At the rev-vdW-DF2 level, the reaction tmm* → CH2C(CH)CH2* + H* on Ru(10-11) (tmm: trimethylenemethane) (remark: not checked against measurements) shows a reaction energy (each species adsorbed separately) of -0.13 eV. According to optB88-vdW//rev-vdW-DF2, the I-transfer step from adsorbed SiH2I to the Mo(321) surface, SiH2I* → SiH2* + I* (remark: not checked against measurements) has a reaction energy (each species adsorbed separately) of -1.94 eV.